When Ti3VN4 [Pm-3m] is calculated with r2SCAN meta-GGA, the ρ is 5.54 g/cm^3, the signed distance to the hull of all other phases (positive above) is 1 meV atom⁻¹, the cohesive energy is 6.53 eV/atom and the electronic DOS g(E_F) is 0.29 per eV per atom.